DFT results

TASK run on near-interfacial V_O in an amorphous Al2O3/InGa3Zn2O8 bilayer, both layers amorphous, z = 2.0 Å into amorphous Al2O3, with z = 0 at interface 1 (remark: one site in one model; shallow levels aren't counted; the defect moves or rebonds away from this site; a lower structure may be missing) finished: charge state stable throughout the band gap of amorphous InGa3Zn2O8 = 2 e